With r2SCAN-D4//ωB97X-D3(BJ), we obtain for the electron-induced heterolytic cleavage CoF2 → CoF⁺ + F⁻ in the gas phase (remark: not checked against measurements) a thermodynamic threshold energy at 0 K of 10.83 eV.